{"formula": "calcium titanium oxide Ca6TiO8", "sg": "Fm-3m, No. 225", "xc": "r2SCAN", "cell parameter a [Å]": 9.444}